Computed values

* PdSe (11-20) [P63/mmc], 7.6 Å film: r2SCAN meta-GGA work function 5.1 eV
* B20 MnSi [P213], (001) surface, 9.0 Å film: PET-OMat-S (machine-learned potential) surface energy 2.1 J/m²
* InGaAlP3 [C2221]: r2SCAN meta-GGA energy of formation -0.5 eV per atom
* NaCl-type AgI: PBE0@PBE calculated band gap 2.2 eV [observed: AgI (phase not stated): band gap 2.8 eV (direct)]
* In2TeSe [R3m]: PET-OMAD-S+D3(BJ) (machine-learned potential) elastic constant C44 11.65 GPa, Poisson's ratio (Hill average) 0.286
* WMoN2 [P63/mmc], neutral Mo antisite on the W site (Mo_{W}), 32-atom cell: SCAN density of states within about 0.4 eV of the Fermi level 0.386 states/eV per atom
* Ti3NbN4 (110) [P4/mmm], 6.5 Å film: DFT (PBE) density of states within about 0.2 eV of the Fermi level 0.446 states/eV per atom
* orthorhombic InS [Pnnm], neutral native S interstitial (S_{i}), 32-atom cell: DFT (PBE) (remark: doubtful: the k-points may have missed a band edge, or a crossing of bands) calculated widest gap near the Fermi level 1.221 eV, calculated gap between filled and empty levels 1.221 eV [observed: undoped InS (β, orthorhombic, Pnnm): band gap 2.07 eV (indirect)]